Simulation summary

With LDA, we obtain for TiNiSi2 (#123) a density of states within about 0.2 eV of the Fermi energy of 0.478 states/eV per atom.